DFT results

- tetragonal GaZnTiZr (I-4m2, no. 119), (100) slab, 8.3 Å thick film: HISS+SOC electronic DOS in a window of about ±0.2 eV centered on the Fermi energy 0.585 states/eV per atom
- rhombohedral Nb2ZrN3 (R32, no. 155), neutral Nb-site vacancy (site 2 of 2), vs. pure elements, 48 atoms/cell: MS-B86bl (remark: doubtful: it includes the strain energy of another functional's geometry) formation enthalpy 0.9 eV
- InPtMg, slab cut parallel to the (110) plane, around 11 angstroms thick, outermost indium swapped out for gallium: HSE calculated Eg 0.0 eV
- Na3PuO4 (Fmmm), W substituting for Pu, 1 in 4: HISS calculated largest energy gap near the Fermi level 2.428 eV, calculated highest occupied to lowest unoccupied eigenvalue gap 2.428 eV, net spin magnetization integrated over the cell 10 μB, largest on-site spin moment 3.303 μB